First-principles data

- Si(100)(2×1) with two Cl atoms per dimer (one on each Si), etch step (*Ge)(*Si)(*SiCl)SiCl + HCl(g) → (*Si)(*SiCl)SiCl2 + *GeH (HCl breaking the Si-Ge back bond; Ge in place of one of the site's Si neighbours), A_cell = 1.18 nm²: HSE06-D3(BJ)//r2SCAN+rVV10 (remark: r2SCAN+rVV10 missed its lab check on barriers) forward barrier from the adsorbed state 1.73 eV, E_TS (relative to separated reactants) 1.58 eV, reverse barrier 1.22 eV, E_a,overall (largest value of later-state energy minus earlier-state energy) 1.73 eV
- amorphous SiO2 with 4.1×10¹⁴ OH/cm², reaction O-H* + HfCl4 → O-HfCl3* + HCl, in-plane cell area 1.45 nm²: ωB97M-V//r2SCAN+rVV10 (remark: r2SCAN+rVV10 missed its lab check on barriers; one patch of a glass that a learned potential made; the slab has a lower form) activation energy E_a referenced to the adsorbed state 0.72 eV, apparent activation energy relative to the separated reactants -0.72 eV